DFT results

We ran SevenNet-l3i5 (machine-learned potential) on orthorhombic ordered CdSe₀.₅Te₀.₅ in No. 59 and found that its formation energy is -0.4 eV/atom.
When trigonal Pb₃Zn₅S₆Te₂ in No. 156 is calculated with vdW-DF2 (remark: doubtful: it includes the strain energy of another functional's geometry), the formation energy is -0.6 eV/atom.
We ran PET-OMat-S (machine-learned potential) on monoclinic InAu₂Sb in No. 11 and found that its formation energy is -0.1 eV/atom.
When rhombohedral In₃VO₇ in No. 160 is calculated with r2SCAN meta-GGA, the formation energy is -2.0 eV/atom.
When trigonal Bi₂CF₂ in No. 164 is calculated with r²SCAN+rVV10, the formation energy is -0.7 eV/atom.
We ran vdW-DF-C09 on trigonal CdHfN₂ in No. 156 and found that its formation energy is -1.2 eV/atom.
When HfNbGaC in Pm is calculated with DFT (PBEsol), the formation energy is -0.7 eV/atom.
When orthorhombic Sr₂CaCl₆ in No. 71 is calculated with rev-vdW-DF2, the formation energy is -2.7 eV/atom.
When tetragonal La₄GaSnGe₄ in No. 83 is calculated with DFT (PBEsol), the formation energy is -0.8 eV/atom.
We ran SCAN on cubic ScIr₂In in No. 225 and found that its formation energy is -0.7 eV/atom.
When tetragonal XeBr₂ in No. 139 is calculated with rVV10, the formation energy is -0.2 eV/atom.
When tetragonal V₂Al in No. 139 is calculated with DFT-LDA (remark: doubtful: it includes the strain energy of another functional's geometry), the formation energy is -0.2 eV/atom.